compound	space group	system	method	remark	energy of the true interstitial above the lowest form, where it takes a host atom's site [eV]
SiTi	Pnma, no. 62	interstitial niobium diffusion, axes b < c < a	optB86b-vdW on r2SCAN geometries	not checked against measurements	0.70
V2N	P-31m	Ti migration by the interstitial mechanism	optB86b-vdW on r2SCAN geometries	not checked against measurements	0.74
NbC	Fm-3m	Sb migration by the interstitial mechanism	PBEsol on r2SCAN geometries	not checked against measurements; the ideal crystal is unstable in this method	3.39
NiSi	Pnma	Nb migration by the interstitial mechanism, axes b < a < c	optB86b-vdW on r2SCAN geometries	not checked against measurements	1.52